Calculated properties

formula & symmetry & system & theory & remark & result \\
\hline
zinc blende SiGe & F$\bar{4}$3m & silver atom occupying a silicon lattice site (AgSi), an ordered alloy, charge -1, spin 1, about C3v symmetry & PBEsol on HSE06 geometries & the ground state is unsure & total net spin on silver atoms 0.25 electrons; total net spin on germanium atoms 1.11 electrons; total net spin on silicon atoms 0.64 electrons \\
bixbyite In2O3 & Ia-3 & Ag on In's site, charge -1, spin 1/2, on the In site with 6 O at a mean 2.19 Å, about C2 symmetry & HSE06 & - & total net spin on silver atoms 0.51 electrons; total net spin on indium atoms -0.01 electrons; total net spin on oxygen atoms 0.49 electrons \\